Simulation summary

zinc-blende GaAs (F-43m), gold dopant on a gallium site (Au_Ga), charge 0, spin 1, about C3v symmetry, nucleus: As with 4 Ga at 2.45 Å, 6.26 Å from the atom with the most spin, mean of 3 alike
functional: DD-PBE0 on HSE06 geometries
remark: the ground state is unsure; sensitive to the k-mesh
arsenic-75 quadrupolar coupling constant CQ: -3.29 MHz
net unpaired spin inside the atomic Voronoi polyhedron: 0.022 electrons